DFT results

Within HSE06, F interstitial in an amorphous In-Ga mixed oxide (In:Ga = 2:1 by moles of metal) (fluoride site at q = -1, bond lengths F–Ga 1.98 Å, F–In 2.21 and 2.35 Å, Fermi level at the CBM, relative to ½F2) (remark: a learned potential made the glass; not checked against measurements; one site in one model) is found to have an E_form, charge state -1 of -3.31 eV.
F occupying the oxygen site in a-InGaZnO4 (O site, original bond lengths 1.83 Å (Ga), 1.93 Å (Zn), 1.96 Å (Zn), Fermi energy at the CBM, relative to ½F2 and ½O2) was studied in r²SCAN (remark: a learned potential made the glass; not checked against measurements; one site in one model), where its E_form, charge state +1 equals -1.03 eV.
CH3C(CH3)N adsorbed on Si-terminated hexagonal MoSi2(10-11) was studied in RPBE//rev-vdW-DF2 (remark: the same calculation in rev-vdW-DF2 missed its lab check), where its formation energy w.r.t. CH4(g) + NH3(g) + H2(g) equals 2.79 eV.
CH2C* on Al/Co-terminated CoAl(110) was studied in rev-vdW-DF2 (remark: this method missed its lab check), where its ΔE_f [CH4(g)/H2(g) reference] equals 1.71 eV.
atomic hydrogen adsorbed on iridium (111) with chlorine preadsorbed at 6.8 atoms/nm² (lateral cell area: 1.03 nm²) was studied in r²SCAN+rVV10//rev-vdW-DF2 (remark: the same calculation in rev-vdW-DF2 missed its lab check on clean surfaces), where its formation energy E_f with respect to gaseous H2 equals -0.53 eV and its adsorption energy penalty vs. the clean surface (positive = weaker binding) equals 0.09 eV.
Within HSE06, substitutional Zn on an Hf site near the amorphous HfO2/amorphous InGaZn4O7 interface (1.0 Å into the amorphous HfO2 from interface 1, at a site bonded to 5 O, Fermi level at the VBM of amorphous InGaZn4O7, against hcp Zn and hcp Hf) (remark: one site in one model; a hybrid's energy for a metal is a doubtful reference; not checked against measurements) is found to have an E_form(q = +2) of 5.64 eV, an E_form(q = +1) of 7.11 eV, an E_form(q = 0) of 8.31 eV, an E_form(q = -1) of 10.19 eV and an E_form(q = -2) of 11.64 eV.
Within HSE06, one extra H2O molecule (intact or dissociated into two OH groups) in amorphous In-Ga-Zn-O (In:Ga:Zn = 3:1:2) (at a site beside a void where it rests at charge 0 as two hydroxyls, with O bonded to Ga at 1.86 Å, Zn at 2.02 Å, and O bonded to In at 2.11 Å, In at 2.33 Å, Fermi level at the conduction band minimum, against water vapour) (remark: a learned potential made the glass; not checked against measurements, and a related check on crystals missed; without dispersion; one site in one model) is found to have an E_form, charge state 0 of -1.32 eV.
Within optB88-vdW//rev-vdW-DF2, SiN* on Mo(110) (remark: the same calculation in rev-vdW-DF2 missed its lab check) is found to have a formation energy w.r.t. NH3(g) + SiH4(g) + H2(g) of -1.64 eV.
the O-site F dopant in amorphous InGaZnO (In/Ga/Zn = 2/1/1) (O site, originally CN = 3 with r(O–Ga) = 1.83, 1.84 Å and r(O–Zn) = 2.03 Å, E_C − E_F = 0, w.r.t. ½F2 and ½O2) was studied in HISS (remark: a learned potential made the glass; not checked against measurements; one site in one model; includes a lasting rearrangement of the glass), where its E_form, charge state -1 equals 0.70 eV.
SiClCH3 on Si-terminated CoSi2(111) was studied in r²SCAN+rVV10//rev-vdW-DF2 (remark: the same calculation in rev-vdW-DF2 missed its lab check), where its ΔE_f [CH4(g)/SiH4(g)/HCl(g)/H2(g) reference] equals -1.70 eV.
H interstitial in an amorphous Ga-Zn mixed oxide (Ga:Zn = 1:1 by moles of metal) (average over sites, Fermi energy at the conduction band bottom, with respect to ½H2) was studied in HSE06 (relaxed in HSE06) (remark: a learned potential made the glass; not checked against measurements; some of its traps are shallow in r2SCAN, and may ionise in a larger cell), where its E_form, charge state -1 equals 0.32 eV.
the SiH2CH3 adsorbate on the Si termination of TiSi(210) (axis convention b < c < a) was studied in rev-vdW-DF2 (remark: this method missed its lab check), where its formation energy w.r.t. CH4(g) + SiH4(g) + H2(g) equals -0.84 eV.